Calculated properties

Q: What does DFT (r2SCAN) give for CuUGe (P-6m2)?
A: The states at Fermi level with spin-orbit coupling is 0.88 per eV per atom.